PBEsol run on ordered Ge0.375Si0.625 [Cm], +3% uniaxial strain along [100] (remark: doubtful: the gap is so narrow that the bands may be inverted) finished: hole effective mass (harmonic mean over directions) = 0.164 m_0
LDA run on ordered ZrBr2.5Cl1.5 [P1] finished: V/N = 28.3 A^3/atom
PET-MAD-S 1.6 (machine-learned potential) run on NiCuAl2 [Imm2], -0.5% uniaxial strain along [001] finished: V/N = 12.7 A^3/atom
PBE+U run on Rb2V2O3F2 [C2/m] finished: V/N = 20.2 A^3/atom
r²SCAN run on ordered In0.5Al0.5Sb [P-4m2], at 8 GPa finished: V/N = 28.5 A^3/atom
r²SCAN run on brownmillerite Sr2Fe2O5 [Ima2], no spin (remark: doubtful: it includes the strain energy of another functional's geometry) finished: relative energy vs. the run started from ferromagnetic order = 1641 meV per Fe atom
revPBE run on InAlBi2 [P-4m2], +2.4% biaxial strain in the (001) plane finished: V/N = 38.1 A^3/atom
PBE run on Mg2NCl [R-3m], +4.5% shear strain between [11-20] and [1-100] finished: computed Eg^dir = 2.326 eV
PET-OMAD-S+D3(BJ) (machine-learned potential) run on cristobalite-type GaPO4 [C2221] finished: total-energy difference E − E_P3121 = 10.18 meV atom⁻¹
PBE+D3(BJ) run on Sr2N [R-3m] finished: average DOS within approximately ±0.2 eV of the Fermi level = 0.338 states/eV per atom, avg. Fermi velocity vF = 4.472 10⁵ m/s
PBEsol run on Ba2SrSi6 [P-3m1], +1.5% biaxial strain in the (10-10) plane finished: V/N = 24.5 A^3/atom
WC run on Cd2AsCl [R-3m], at 4 GPa finished: average DOS within approximately ±0.2 eV of the Fermi level = 0.206 states/eV per atom, avg. Fermi velocity vF = 6.076 10⁵ m/s